DFT results

Q: What does DFT-r2SCAN give for Re on Si's site in CoSi2 [Fm-3m]?
A: The q_Bader(Re) is 0.28 e, the atomic magnetic moment of rhenium is 0 Bohr magnetons, the trace of the relaxation volume tensor is 4.6 Å^3, the shortest rhenium-cobalt distance is 2.30 angstrom and the shortest rhenium-silicon distance is 2.69 angstrom.

Q: What does DFT-r2SCAN give for an Re atom inserted into amorphous Pd80Si20 (initial guess: largest voids, structure relaxed, mean across sites) (remark: a learned potential made the glass)?
A: The net Bader charge on Re in the relaxed resting position is 0.28 e, the atoms-in-molecules (AIM) volume of Re at its stable site is 15.6 Å^3, the m_Re at the local minimum is 0 Bohr magnetons and the nearest-neighbour distance from Re at its equilibrium position is 2.44 angstrom.